{"formula": "amorphous SiO2 with 4.1 F/nm²", "case": "ligand transfer F* + SiHCl(CH3)2 → H* + SiFCl(CH3)2, which hands H to a top Si atom (originally bonded to 3 O and 1 F), surface unit cell of 1.45 nm²", "xc": "r2SCAN+rVV10", "remark": "one patch of a glass that a learned potential made; the surface is metastable, as it has a lower form", "zero-point correction to the activation barrier from the adsorbed state [eV]": -0.01, "zero-point energy correction to the transition-state energy, relative to the separated reactants [eV]": 0.03, "zero-point correction to the adsorption energy before reaction [eV]": 0.03, "zero-point vibrational energy correction to the overall reaction energy, separated reactants to separated products [eV]": 0.01}
{"formula": "α-GaN", "case": "(Li_{Ga}–H_{i}) defect complex, charge state +1, S = 1, approximately Cs symmetry", "xc": "r2SCAN on HSE06 geometries", "total spin population on the Ga atoms [electrons]": -0.06, "total spin population on the H atoms [electrons]": 0.00, "total spin population on the Li atoms [electrons]": 0.05, "total spin population on the N atoms [electrons]": 2.00}
{"formula": "cubic Ta", "sg": "Im-3m", "case": "interstitial S at the 1/2⟨111⟩ 71° mixed dislocation, 1/2⟨111⟩(110) slip system, dislocation line along ⟨111⟩, one defect every 8.5 Å along the dislocation", "xc": "DFT (PBEsol)", "nearest-neighbor distance of S at the dislocation core [Å]": 2.33, "net charge of S at the dislocation core from Löwdin population analysis [e]": 0.13, "distance r from the core center, most stable site [Å]": 1.5, "excess Voronoi volume of its most stable site in the clean dislocation core [%]": 5.1}
{"formula": "a-InGaZnO (In:Ga:Zn = 3:1:1)", "case": "O atom (bonded to 3 In; 2.94 Å from the defect) at interstitial H (charge -1; as H on metal; nearest metals Zn at 1.6 Å, In at 1.9 Å, In at 3.0 Å, In at 3.4 Å and In at 3.5 Å)", "xc": "r2SCAN meta-GGA", "remark": "not checked against measurements; a learned potential made the glass; usually not the lowest form at this charge; without the cell's charged background, about 0.2 eV higher per unit of positive charge; with the core hole its sign may differ", "initial-state O 1s core-level binding energy shift relative to the O average in the defect-free film [eV]": -0.29, "initial-state chemical shift of the O 1s XPS binding energy from the same atom's defect-free value [eV]": 0.02}